Relaxed structures from a DFT study of the reaction Cu(iPr-amd)* → Cu* + iPr-amd* on Al-terminated θ-CuAl2(001) precovered with 0.5 iPr-amd per nm²

They can include metastable forms and reference structures, such as a clean host or a free molecule. Learned potentials proposed many of the starting structures, and made any amorphous part.

A slab (Al80C8Cu30H17N2), relaxed in rev-vdW-DF2 with the first 60 atoms held:
137
Lattice="13.5152 0 0 0 13.5152 0 0 0 25" pbc="T T F"
Al 2.275 0.068 6
Al 5.474 0.428 6
Al 13.447 2.275 6
Al 3.131 2.635 6
Al 7.681 2.771 6
Al 10.88 3.131 6
Al 5.338 4.978 6
Al 8.537 5.338 6
Al 13.087 5.474 6
Al 2.771 5.834 6
Al 10.744 7.681 6
Al 0.428 8.041 6
Al 4.978 8.177 6
Al 8.177 8.537 6
Al 2.635 10.384 6
Al 5.834 10.744 6
Al 10.384 10.88 6
Al 0.068 11.24 6
Al 8.041 13.087 6
Al 11.24 13.447 6
Cu 0 0 7.218
Cu 9.461 1.352 7.218
Cu 5.406 2.703 7.218
Cu 1.352 4.055 7.218
Cu 10.812 5.406 7.218
Cu 6.758 6.758 7.218
Cu 2.703 8.109 7.218
Cu 12.164 9.461 7.218
Cu 8.109 10.812 7.218
Cu 4.055 12.164 7.218
Al 3.987 0.924 8.435
Al 7.186 1.284 8.435
Al 11.736 1.419 8.435
Al 1.419 1.779 8.435
Al 9.393 3.627 8.435
Al 12.591 3.987 8.435
Al 3.627 4.122 8.435
Al 6.826 4.482 8.435
Al 1.284 6.33 8.435
Al 4.482 6.69 8.435
Al 9.033 6.826 8.435
Al 12.232 7.186 8.435
Al 6.69 9.033 8.435
Al 9.889 9.393 8.435
Al 0.924 9.529 8.435
Al 4.122 9.889 8.435
Al 12.096 11.736 8.435
Al 1.779 12.096 8.435
Al 6.33 12.232 8.435
Al 9.529 12.591 8.435
Cu 0 0 9.653
Cu 9.461 1.352 9.653
Cu 5.406 2.703 9.653
Cu 1.352 4.055 9.653
Cu 10.812 5.406 9.653
Cu 6.758 6.758 9.653
Cu 2.703 8.109 9.653
Cu 12.164 9.461 9.653
Cu 8.109 10.812 9.653
Cu 4.055 12.164 9.653
Al 2.28 0.088 10.807
Al 5.528 0.423 10.767
Al 13.439 2.271 10.822
Al 3.141 2.616 10.817
Al 7.684 2.752 10.845
Al 10.91 3.116 10.796
Al 5.321 4.979 10.806
Al 8.534 5.304 10.783
Al 13.102 5.494 10.815
Al 2.789 5.822 10.813
Al 10.726 7.695 10.805
Al 0.419 8.037 10.807
Al 4.986 8.209 10.805
Al 8.191 8.541 10.806
Al 2.598 10.393 10.797
Al 5.837 10.742 10.813
Al 10.377 10.922 10.778
Al 8.057 13.103 10.849
Al 11.219 13.443 10.774
Al 0.052 11.249 10.857
Cu 9.444 1.362 12.117
Cu 1.357 4.043 12.135
Cu 10.844 5.423 12.114
Cu 6.757 6.785 12.116
Cu 2.704 8.107 12.117
Cu 12.143 9.514 12.14
Cu 8.13 10.868 12.144
Cu 4.042 12.159 12.105
Cu 13.502 13.505 12.134
Cu 5.466 2.681 12.156
Al 6.933 4.504 13.01
Al 9.852 9.332 13.041
Al 11.765 11.869 13.001
Al 6.329 12.396 12.981
Al 4.008 0.916 13.084
Al 11.709 1.403 13.109
Al 1.503 1.738 13.074
Al 9.414 3.659 13.064
Al 12.568 3.892 13.064
Al 3.655 4.146 13.084
Al 1.235 6.345 13.074
Al 4.47 6.639 13.071
Al 9.042 6.838 13.079
Al 12.277 7.218 13.078
Al 6.658 9.078 13.076
Al 0.934 9.562 13.087
Al 4.159 9.877 13.075
Al 1.768 12.049 13.082
Al 7.271 1.386 13.377
Al 9.248 12.795 13.444
H 6.422 3.086 15.141
H 9.556 11.044 15.129
N 7.512 1.372 15.318
N 8.76 12.913 15.333
C 8.08 0.355 15.988
C 6.805 2.496 15.996
C 9.245 11.666 15.996
H 8.591 3.728 16.11
H 7.249 10.802 16.091
H 4.958 1.362 16.222
H 11.276 12.402 16.208
C 7.733 3.459 16.745
C 8.173 10.819 16.691
C 5.541 2.113 16.778
H 8.538 9.783 16.768
C 10.534 11.847 16.803
H 4.909 3.008 16.889
H 7.182 4.385 16.975
H 10.957 10.858 17.037
C 7.886 0.241 17.481
H 8.118 3.062 17.694
H 7.927 11.158 17.705
H 6.937 13.24 17.691
H 5.743 1.725 17.784
H 10.392 12.38 17.754
H 7.84 1.223 17.954
H 8.691 13.192 17.952
